Crystal; Symmetry; Theory; Remark; Volume [Å³/atom]
ZrPtGe2; Pmn21; GGA-PBE; -; 18.1
monoclinic TaSbO5; Pm, monoclinic; BLYP; doubtful; 14.9